- monoclinic HfO2, Si substitutional on Hf next to Cu in an interstitial position (Si_Hf–Cu_i), charge 0, spin 1/2, about C1 symmetry, nucleus: Cu with 5 O at 2.02 to 2.23 Å, 1 Si at 2.16 Å and 2 Hf at 2.71 to 2.81 Å, part of the defect and with the most spin: hybrid DFT (HSE06) (remark: not checked against measurements) ⁶³Cu quadrupole coupling constant CQ -58.2 MHz, EFG asymmetry (Vxx − Vyy)/Vzz 0.25